Computed values

Q: What does DD-r2SCANH give for BiAlO3 in R-3?
A: The computed direct band gap is 5.471 eV.

Task: estimate the HSE06 hybrid DFT result for Y2AlInBr8 in P-1.
Answer: computed direct band gap 2.482 eV

Task: estimate the HSE06 hybrid DFT result for Rb2K2OBr2 in I4/mmm.
Answer: computed direct band gap 2.144 eV

Q: What does HISS+SOC give for Na2MgCl4 in Cmmm?
A: The computed direct band gap is 7.395 eV.